First-principles data

r2SCAN, from the Fermi surface run on Ag2Sr3Te2 (R-3m, #166) finished: mean plasma frequency = 2.16 eV
r2SCAN, from the Fermi surface run on Mg2Pt3Al (P4/mmm) finished: mean plasma frequency = 5.97 eV